Computed values

We ran HSE on CuSi (Immm, No. 71) (at 7.5 GPa) and found that its frequency of the lowest Γ-point optical mode (negative values denote imaginary frequencies) is 85.32 cm-1.
When MgTlAsCl$_6$ (P312, No. 149) is calculated with PET-OMat-S (machine-learned potential), the bulk modulus is 18 GPa.